Calculated properties

crystal & system & theory & remark & energy relative to the F adatom [eV] \\
\hline
atomic fluorine occupying a subsurface interstice of the stepped Ir(211) facet & weakest-bound F at 9.6 atoms/nm² (7/cell), most stable subsurface site at depth ≤ 2.15 Å, others still adsorbed & BEEF-vdW on rescaled rev-vdW-DF2 geometries & the same calculation in rev-vdW-DF2 missed its lab check on pure metals; metastable, as a structure with a displaced host atom lies over 1 eV lower & 5.16 \\
subsurface F_i at the Si/Ti-terminated C54-TiSi2(131) surface & axes a < b < c, the most weakly bound atom of an adsorbed layer of 5.4 F atoms/nm² (4 per cell), with the others left on the surface, most stable site 2.15 to 4.3 Å deep & RPBE on rescaled rev-vdW-DF2 geometries & the same calculation in rev-vdW-DF2 missed its lab check on pure metals; metastable, as a structure with a displaced host atom lies lower & 3.16 \\
interstitial F in the subsurface of Si/Ti-terminated TiSi(210) & axes b < c < a, the most weakly bound atom of an adsorbed layer of 5.1 F atoms/nm² (5 per cell), with the others left on the surface, most stable site 2.15 to 4.3 Å deep & rev-vdW-DF2 & this method missed its lab check on pure metals & 2.35 \\